DFT results

PET-OMat-S (machine-learned potential) predicts that Au<sub>2</sub>CuClBr<sub>2</sub> (No. 156) has a frequency of the lowest Γ-point optical mode (negative values denote imaginary frequencies) of -80.04 1/cm.

PBE gives ordered ZnS<sub>0.5</sub>Se<sub>0.5</sub> (No. 156) (-1.5% uniaxial strain along [0001]) a total energy per atom referenced to zero strain of 1.940 meV per atom and a uniaxial stress (+ tensile, − compressive) of -1.642 GPa.